1. Y4AuPTe2 [P2/m]: r2SCAN+rVV10 per-atom electron population of the occupied Y(4d) states 2.1, per-atom electron population of the occupied Au(5d) states 9.5, normalized first moment of the occupied Au 5d projected density of states about E$_F$ -5.31 eV, per-atom electron population of the occupied P(3p) states 4.0, normalized first moment of the occupied P 3p projected density of states about E$_F$ -3.09 eV, per-atom electron population of the occupied Te(5s) states 1.6
2. C$_{12}$H$_9$Ag$_3$As$_2$N$_2$O$_{12}$ [P$\bar{1}$, triclinic]: r2SCAN+rVV10 per-atom electron population of the occupied As(4p) states 1.4, barycentre of the filled part of the As 4p band referenced to the valence band edge E$_v$ -5.99 eV, per-atom electron population of the occupied O(2p) states 4.7, barycentre of the filled part of the O 2p band referenced to the valence band edge E$_v$ -4.53 eV, per-atom electron population of the occupied N(2p) states 1.8, barycentre of the filled part of the N 2p band referenced to the valence band edge E$_v$ -9.25 eV